Compound & Symmetry & System & Functional & Remark & Electron affinity [eV] & measured \\
\hline
In4GaP5 & I-4 & (100) surface, 18.3 Å film & HSE03 & - & 3.3 & - \\
Cl$_{6}$LiTiTl$_{2}$ & No. 164 & (10-10) face, 5.9 Å slab & hybrid DFT (HSE06) & - & 3.1 & - \\
C$_{3}$Ca$_{3}$Se & No. 187 & (11-20) face, 8.1 Å slab & r²SCAN+D3(BJ)-ATM & - & 2.0 & - \\
cubic lithium iodide & - & (110) face, 8.4 Å slab & sX-LDA & - & 2.4 & LiI (Fm-3m): electron affinity = 1.4 eV \\
CoSb2O3Br2 & - & sheet & vdW-DF2 & not the ground state & 4.9 & - \\
PtS$_{8}$Sn$_{3}$ & No. 166 & 2D form, 2-layer stack & r²SCAN+D3(BJ) & - & 5.2 & - \\
InAl3P3As & Cm & (010) surface, 4.0 Å film & DFT (r2SCAN) & - & 3.6 & - \\
GeSi & No. 12 & (001) face, H-capped slab of thickness 13.4 Å & optB88-vdW & doubtful: the cell's symmetry or starting geometry may have kept it from a lower structure & 3.7 & - \\
BrRhTe & - & S$_{Br}$ in a sheet, site fraction 1/12 & r²SCAN+D3(BJ) & doubtful & 5.1 & - \\
Bi$_{2}$I$_{2}$STe & No. 6 & 2D form, 3-layer stack & r²SCAN+D3(BJ) & doubtful & 5.4 & - \\
MoN$_{3}$Y & No. 26 & (110) face, 12.1 Å slab & r²SCAN+D3(BJ) & - & 4.6 & - \\
NiO$_{4}$V & No. 15 & (110) face, 9.0 Å slab & hybrid DFT (HSE06) & - & 6.9 & - \\
Cu$_{2}$GeTe$_{4}$Tl$_{2}$ & No. 42 & (110) face, 16.5 Å slab & DFT (r2SCAN) & - & 4.4 & - \\
CsRhSe$_{2}$ & No. 160 & (11-20) face, 7.8 Å slab & DFT (PBEsol) & - & 2.8 & - \\
Ag2TeI6 & P-31m & sheet, 1 layer & PBEsol+D3 & - & 4.3 & - \\
BaBi$_{2}$Li$_{4}$ & No. 166 & (10-10) face, 5.6 Å slab & DFT (r2SCAN) & doubtful: the cells may differ in a second way, such as a distortion that only some of them made, so their differences needn't come from the stated change & 2.3 & - \\